Computed values

Formula & Case & Method & Remark & S–T gap E_singlet − E_triplet (without ZPVE) [eV] \\
\hline
gaseous CoH(cod) & name: (1,5-cyclooctadiene)hydridocobalt & B2GP-PLYP-D3(BJ)//ωB97X-D3(BJ) & the singlet is spin-contaminated, so the true gap may differ much; a ground state's spin is unsure; spin-contaminated; an electronic state is unsure & -0.25 \\
gaseous Cu(OH)(iPr-amd)⁺ & triplet, cation of: (N,N'-diisopropylacetamidinato)(hydroxo)copper & B2GP-PLYP-D3(BJ)//ωB97X-D3(BJ) & the singlet is spin-contaminated, so the true gap is probably about twice this & 0.11 \\